According to a mean-field microkinetic model on r2SCAN+rVV10//rev-vdW-DF2 (worse than guessing on published processes), thermal ALD of Ir on Ir(211) from Ir(EtCp)(chd), then O2, then H2 (doses: 10 Pa for 2 s then 100 Pa for 10 s then 100 Pa for 10 s, with 5 s purges, chd: 1,3-cyclohexadiene) (remark: this model missed its lab check; every site acts as a step edge in the model; the precursor already loosens a ligand as it lands; the model has no sink for the precursor's carbon, so any that stays limits growth) has a low-temperature edge of the ALD window for temperatures scanned from 50 to 400 °C of 50 °C.